DFT results

crystal; symmetry; system; functional; remark; result
MgGeP2O8; C2/m; -2% uniaxial strain along [001]; PBEsol; without LO-TO splitting; top zone-centre optical mode 1225 1/cm
Al6P5As; C222; under an applied pressure of 1 GPa; HSE06; -; computed lowest direct band-gap energy E_dir 2.213 eV
In2Al2N3Sb; Cm; -; PBEsol; -; density of states within about 0.2 eV of the Fermi energy 0.193 states/eV per atom
ordered YSc0.5In0.5N2; Cmmm; -; PET-MAD-S 1.6+D3(BJ) (machine-learned potential); -; wavenumber of the lowest-lying optical phonon at the Brillouin zone centre (negative if imaginary) 97.86 1/cm
fluorite-type CoSi2; Fm-3m; +2.25% shear strain between [110] and [001]; r²SCAN; -; "density of states within about 0.2 eV of the Fermi energy 0.327 states/eV per atom; ⟨vF⟩ 7.732 10⁵ m/s; elastic strain energy 2.083 meV atom⁻¹; shear stress 2.399 GPa"
MgZrZn6; P4/mmm; -; HSE06; -; computed VBM–CBM gap 0.0 eV
Sr2ZrSnO6; C2/m; -; PBEsol; -; Debye temperature ΘD from the average sound velocity 507.6 K
CoHgC4N4Se3S; P1; same cell size and shape as CdHgC4N4Se3S; r²SCAN; -; wavenumber of the lowest-lying optical phonon at the Brillouin zone centre (negative if imaginary) 35.57 1/cm
B3As2Sb; Imm2; +3% strain along [010], no Poisson relaxation; DD-r²SCANH; -; computed VBM–CBM gap 1.2 eV
SrNi2As2; I4/mmm; (100) plane strained biaxially by +1.5%; HSE06; -; average volume per atom 18 Å^3/atom
CaZnSSe; P-4m2; -; r²SCAN; -; average volume per atom 27 Å^3/atom
LiScIrAs; F-43m; -; vdW-DF3-opt1; -; average volume per atom 15 Å^3/atom
ordered Cd0.25Zn0.75Se0.25Te0.75; R3m; -; r²SCAN; -; "wavenumber of the lowest-lying optical phonon at the Brillouin zone centre (negative if imaginary) 30.75 1/cm; mean electronic dielectric constant ε∞ 7.505; polarization-averaged long-wavelength refractive index 2.740"
Mo6B3C; Amm2; (001) plane strained biaxially by -1.5%; PBEsol; -; computed VBM–CBM gap 0.0 eV
Sn5GeSi3C3; Cm; (010) plane strained biaxially by +2%; LDA; -; computed VBM–CBM gap 0.0 eV
CsBe4P2As; P4/mmm; -; LAK; -; computed lowest direct band-gap energy E_dir 1.580 eV
TiCr2SiC4; P3m1; -; WC; -; average volume per atom 11 Å^3/atom
Al2Te3Se2; Cm; -; PBEsol; -; average volume per atom 28 Å^3/atom
MnFeCo2Ni8; Fmm2; -; rev-vdW-DF2; -; net magnetic moment μ 1.1 μB per atom
Co2GaGe; Fm-3m; +4.5% (001) biaxial strain, out-of-plane dimension fixed; WC; -; net magnetic moment μ 0.3 μB per atom
ScHf3N2S2; P3m1; -; r²SCAN+SOC; -; density of states within about 0.2 eV of the Fermi energy 0.346 states/eV per atom
PbRuTeO6; P312; at 2.5 GPa; PBEsol; -; maximum spin magnetic moment on a single atom 1.167 μB
YClBr2; C2/m; +2.25% (001) biaxial strain, out-of-plane dimension fixed; PET-MAD-S 1.6+D3(BJ) (machine-learned potential); -; wavenumber of the lowest-lying optical phonon at the Brillouin zone centre (negative if imaginary) 39.59 1/cm
YInW2O8; P-3m1; -; HSE06+BSE; -; "binding energy E_bind of the lowest momentum-direct exciton 1.522 eV; optical gap (lowest bright exciton) 3.776 eV; index of refraction n at a wavelength of 589 nm accounting for electron-hole attraction 1.980"
Ag2AuTlTiS4; P-42m; -; MACE-MPA-0 (machine-learned potential); -; average volume per atom 27 Å^3/atom
Y2NiZnC; P4/mmm; -; MACE-MPA-0 (machine-learned potential); -; "second-order elastic constant C44 33.23 GPa; νH 0.292; polycrystalline longitudinal sound velocity 4.882 km/s; transverse elastic wave velocity in the polycrystal 2.647 km/s; Debye temperature ΘD from the average sound velocity 334.3 K"
ordered Hf0.5Zr0.5AuAl; Amm2; -; r²SCAN; -; average volume per atom 18 Å^3/atom
MnIrCo4; F-43m; -; r²SCAN; -; formation energy from the elements -0.1 eV per atom
LaCo2Ge2; I4/mmm; -; WC; -; density of states within about 0.2 eV of the Fermi energy 0.908 states/eV per atom
K2HfWO6; Fm-3m; -; MS-B86bl; doubtful; hole conductivity effective mass (directional harmonic mean) 1.593 mₑ
PtPdIn; C2/m; -; optPBE-vdW; -; density of states within about 0.2 eV of the Fermi energy 0.335 states/eV per atom
AgGaI4; I-4; -; r²SCAN; -; "wavenumber of the lowest-lying optical phonon at the Brillouin zone centre (negative if imaginary) 27.16 1/cm; average lattice thermal conductivity at 300 K 0.238 W/m·K; in-plane (⊥ c) lattice thermal conductivity at 300 K 0.201 W/m·K; lattice thermal conductivity κL along c at 300 K 0.313 W/m·K; Tr(κL)/3 at 300 K with zero isotopic mass variance 0.238 W/m·K"